Simulation summary

YCo2SiSb [I4mm] was studied in rev-vdW-DF2, where its D(E) averaged from about 0.2 eV below to about 0.2 eV above E$_{F}$ equals 0.717 states/eV per atom, its spin polarisation in the vicinity of the Fermi level equals 33.52 % and its largest atomic spin magnetic moment equals 0.446 μB.
cubic Au1 Cu1 Sc2 [No. 225] was studied in DFT (r2SCAN), where its D(E) averaged from about 0.2 eV below to about 0.2 eV above E$_{F}$ equals 0.616 states/eV per atom, its average band velocity magnitude at E$_{F}$ equals 4.833 10⁵ m/s, its Drude ħω_p (rms average over x, y and z) equals 4.800 eV and its ⟨ρλ⟩ (orientational average) equals 11.40 10⁻¹⁶ Ω m².
Within DFT-PBEsol, PtRh3 [P4/mmm] (on the lattice of PtAu3) is found to have a D(E) averaged from about 0.2 eV below to about 0.2 eV above E$_{F}$ of 1.873 states/eV per atom, an average band velocity magnitude at E$_{F}$ of 3.149 10⁵ m/s, a Drude ħω_p (rms average over x, y and z) of 6.768 eV, an in-plane Drude plasma frequency of 7.042 eV, an unscreened plasma frequency along c of 6.183 eV and a ⟨ρλ⟩ (orientational average) of 4.673 10⁻¹⁶ Ω m².
Within PBEsol+SOC, ScZnCoGa [F-43m] is found to have a D(E) averaged from about 0.2 eV below to about 0.2 eV above E$_{F}$ of 0.723 states/eV per atom.
tetragonal Al1 Ni2 Pd1 [No. 123] (pressurized to 5 GPa) was studied in DFT (LDA), where its D(E) averaged from about 0.2 eV below to about 0.2 eV above E$_{F}$ equals 1.110 states/eV per atom, its average band velocity magnitude at E$_{F}$ equals 2.362 10⁵ m/s, its spin polarisation in the vicinity of the Fermi level equals -4.33 % and its largest atomic spin magnetic moment equals 0.049 μB.
trigonal As2 Ni2 Ta1 [No. 164] was studied in r2SCAN+rVV10, where its D(E) averaged from about 0.2 eV below to about 0.2 eV above E$_{F}$ equals 0.410 states/eV per atom.
Within r2SCAN+rVV10, hexagonal Cu3 Mg1 Ni2 [No. 191] is found to have a D(E) averaged from about 0.2 eV below to about 0.2 eV above E$_{F}$ of 0.483 states/eV per atom.
Within optB86b-vdW, trigonal Mo3 S2 Se4 [No. 164] is found to have a D(E) averaged from about 0.2 eV below to about 0.2 eV above E$_{F}$ of 0.396 states/eV per atom.